DFT results

At the DD-r2SCANH with spin-orbit coupling level, Y$_3$As$_5$O$_{12}$ (R3, No. 146) shows an E$_g$^dir − E$_g$ (DD-r2SCANH) of 0.05 eV.
According to DD-r2SCANH with spin-orbit coupling, K2MgBr4 (I4/mmm) has an E$_g$^dir − E$_g$ (DD-r2SCANH) of 0.19 eV.
According to DD-r2SCANH with spin-orbit coupling, OsSiS (Pmn2$_1$, No. 31) has an E$_g$^dir − E$_g$ (DD-r2SCANH) of 0.26 eV.
At the DD-r2SCANH with spin-orbit coupling level, SrCu2O2 (I41/amd) shows an E$_g$^dir − E$_g$ (DD-r2SCANH) of 0.00 eV.
At the DD-r2SCANH with spin-orbit coupling level, chalcopyrite copper aluminum disulfide shows an E$_g$^dir − E$_g$ (DD-r2SCANH) of 0.00 eV.
According to DD-r2SCANH with spin-orbit coupling, vaterite lutetium borate (C2/c, No. 15) has an E$_g$^dir − E$_g$ (DD-r2SCANH) of 0.08 eV.
According to DD-r2SCANH with spin-orbit coupling, zinc tetraborate (Cmcm, No. 63) has an E$_g$^dir − E$_g$ (DD-r2SCANH) of 0.20 eV.
At the DD-r2SCANH with spin-orbit coupling level, Al$_2$Mg$_2$SrN$_4$ (P4/m, No. 83) shows an E$_g$^dir − E$_g$ (DD-r2SCANH) of 0.29 eV.
According to DD-r2SCANH with spin-orbit coupling, rock-salt magnesium selenide has an E$_g$^dir − E$_g$ (DD-r2SCANH) of 1.02 eV.
At the DD-r2SCANH with spin-orbit coupling level, Rb2CaCdF6 (I4/m, #87) shows an E$_g$^dir − E$_g$ (DD-r2SCANH) of 0.40 eV.
According to DD-r2SCANH with spin-orbit coupling, HfMgGe$_3$O$_9$ (R$\bar{3}$, No. 148) has an E$_g$^dir − E$_g$ (DD-r2SCANH) of 0.18 eV.
According to DD-r2SCANH with spin-orbit coupling, InAlB$_2$O$_6$ (R32, No. 155) has an E$_g$^dir − E$_g$ (DD-r2SCANH) of 0.36 eV.
At the DD-r2SCANH with spin-orbit coupling level, In$_2$Cd$_2$Te$_5$ (P2$_1$, No. 4) shows an E$_g$^dir − E$_g$ (DD-r2SCANH) of 0.00 eV.
According to DD-r2SCANH with spin-orbit coupling, CaMgTe2 (Fd-3m) has an E$_g$^dir − E$_g$ (DD-r2SCANH) of 0.00 eV.
At the DD-r2SCANH with spin-orbit coupling level, V$_2$U$_2$CuKO$_{12}$ (P2$_1$/c, No. 14) shows an E$_g$^dir − E$_g$ (DD-r2SCANH) of 0.00 eV.
According to DD-r2SCANH with spin-orbit coupling, AlBeY$_2$BO$_7$ (P2$_1$, No. 4) has an E$_g$^dir − E$_g$ (DD-r2SCANH) of 0.06 eV.